Computed values

Compound & Space group & Functional & Remark & Ba$_2$ZrTiO$_6$–Sr$_2$ZrTiO$_6$ mixing energy (P4/mmm endmembers as reference) [meV atom⁻¹] \\
\hline
TiZrSrBaO$_6$ & Pmmm & HSEsol & doubtful: it includes the strain energy of another functional's geometry & 2.083 \\